r2SCAN ΔSCF on r2SCAN+rVV10 geometries gives an O atom (bonded to C, and to Si of the surface; O-C 1.20 Å, O-surface Si 1.95 Å) of intact adsorbed Mo(CO)6 on bare Si(100), with buckled dimers (p(2×2)) (coverage 0.85 per nm²) (remark: not checked against measurements; at best metastable, as a reacted form is lower) an initial-state part of the O 1s shift (relative to O bonded to C in gaseous hexacarbonylmolybdenum) of 0.84 eV.
r2SCAN+rVV10 gives the band of the rock of CH3 bonded to N (mixed with the antisymmetric deformation of CH3 bonded to N; the highest in wavenumber of 3 such; 2 modes per cell) at the reacting site before the step O-Hf(C5H5)(NMe2)2* → O-HfH(C5H5)(NMe2)* + MeN=CH2 (earlier: HfCp(NMe2)3 binds at O-H and loses NMe2 as HNMe2) on α-cristobalite SiO2(101) with 4.9 single silanols per nm² (1.6 nm² cell) (remark: such values missed their lab check in r2SCAN+rVV10) a harmonic frequency ω of the band's lowest-frequency mode of 1259 cm^-1 and an upper end of the band's harmonic frequency range of 1289 cm^-1.